First-principles data

Compound	Symmetry	Case	Method	Remark	Result
L11 NiCu	R-3m	-0.8% uniaxial strain along [1-100]	WC	doubtful	density of states within about 0.2 eV of the Fermi energy 0.808 states/eV per atom
monoclinic intermetallic CuZr	No. 8	-	DFT (r2SCAN)	-	minimum first-shell distance around Zr 2.664 Å; largest Zr–ligand distance in the first coordination shell 3.339 Å
orthorhombic Na₂PtO₂ (sodium platinum oxide)	No. 71	+1.5% uniaxial deformation along [001]	DFT (PBE)	-	largest O–ligand distance in the first coordination shell 2.071 Å; mean transverse strain ε_trans -0.314 %
monoclinic Sc₂HfCoB₄ (scandium hafnium cobalt boride)	No. 12	-	DFT (PBE)	-	maximum spin magnetic moment on a single atom 0.000 μ_B
hexagonal Ge₃Hf₃N₈	No. 174	-	DFT (PBEsol)	doubtful: it includes the strain energy of another functional's geometry	E_f -0.73 eV atom⁻¹
CoAg2Al3	P3m1	no spin	WC	-	theoretical energy gap 0.00 eV
tetragonal Hf₂ZrSnS₈ (hafnium zirconium tin sulfide)	No. 121	-	DFT (r2SCAN)	-	E_f -1.31 eV atom⁻¹
monoclinic Y₂ZrO₅ (yttrium zirconium oxide)	No. 15	-	SCAN	doubtful: it includes the strain energy of another functional's geometry	E_f -3.88 eV atom⁻¹
NiSe (nickel selenide)	-	isolated sheet, +2% in-plane biaxial strain	DFT (LDA)	-	work function Φ 4.80 eV
AlInN2	Cm	-0.75% biaxial strain in the (001) plane	r2SCAN+D3(BJ)	-	average high-frequency dielectric constant 5.540; isotropically averaged refractive index n(λ → ∞) 2.354
WC	P63/mmc	at 10 GPa	DFT (PBE)	-	density of states within about 0.2 eV of the Fermi energy 0.276 states/eV per atom
half-Heusler titanium cobalt antimonide	No. 216	(111)-plane biaxial strain: +2.4%, cell clamped out of plane	DFT (PBE)	-	E_strain 18.02 meV/atom; mean in-plane stress σ∥ (positive = tensile) 6.941 GPa